| Formula | Symmetry | Case | Functional | Remark | Result |
|---|---|---|---|---|---|
| α-TeO2 | - | Ir at the Te position | HSE | this charge state isn't settled | d_min(Ir–O), q = +3 1.76 Å; off-centre displacement of the Ir atom at charge +3 0.37 Å |
| tetragonal BaTiO3 | P4mm | Ir on Ti's site | HSE | the perfect host is probably unstable at 0 K | d_min(Ir–O), q = +3 1.85 Å; off-centre displacement of the Ir atom at charge +3 0.18 Å; d_min(Ir–O), q = +2 1.87 Å; off-centre displacement of the Ir atom at charge +2 0.17 Å; d_min(Ir–O), q = +1 1.89 Å; off-centre displacement of the Ir atom at charge +1 0.17 Å |